DFT results

| Formula | Space group | Functional | Result |
|---|---|---|---|
| MoCu5 | #123 | r2SCAN | theoretical band gap 0.00 eV |
| Y6NiSe5 | #12 | r2SCAN | electrons per atom (filled shells, Y 4d) 2.1; electrons per atom (filled shells, Ni 3d) 8.8; band centre from the Fermi level (filled shells, Ni 3d) -2.13 eV; electrons per atom (filled shells, Se 4p) 4.7; band centre from the Fermi level (filled shells, Se 4p) -4.62 eV |
| CuPdF5 | #1 | r2SCAN+U+rVV10 | nearest neighbours (Cu–F) 1.84 Å; nearest neighbours (Pd–F) 1.91 Å |
| FeAu5 | #189 | r2SCAN | mean Bader basin volume (Fe) 11.4 Å³; mean Bader basin volume (Au) 18.0 Å³ |